## FeNi2Rh (P4/mmm, No. 123), Ni_Fe^× defect, 32 atoms per supercell
r2SCAN meta-GGA results
mean radial shift ⟨Δr⟩ of the defect's first neighbours (negative if inward): -0.010 Å
greatest distance moved by any host atom: 0.013 Å

## La13Zn2 (P-1, No. 2), Va_Zn^× defect, 30 atoms per supercell
vdW-DF-C09 results
mean density of states in a window of roughly ±0.4 eV centred on E_F: 1.486 states/eV per atom

## AuCuIn(100) surface (I4mm, No. 107), slab thickness = 8.5 Å
DFT (PBEsol) results
work function Φ: 4.3 eV

## D019 Ni3Sn
r²SCAN-L results
mean density of states in a window of roughly ±0.4 eV centred on E_F: 0.835 states/eV per atom

## half-Heusler LuPtSb(110) surface (F-43m, No. 216), slab thickness = 6.8 Å
DFT (PBEsol) results
mean distance to the closest neighbouring atom: 2.729 Å
extent of the slab's atomic coordinates along the surface normal: 4.891 Å
shortest nearest-neighbor distance: 2.662 Å

## CdP2Pb (I-42d, No. 122)
HSE06 hybrid DFT results
ΔH_f: 0.1 eV per atom

## La2NiTiO6 (R-3), (11-20) surface, 5.6 Å film
r2SCAN meta-GGA results
remark: not the ground state
γ_surf: 1.1 J/m^2

## PtSe2Te2Zr (Cm, No. 8)
PET-OMat-S (machine-learned potential) results
remark: doubtful: it includes the strain energy of another functional's geometry
ΔH_f: -0.7 eV per atom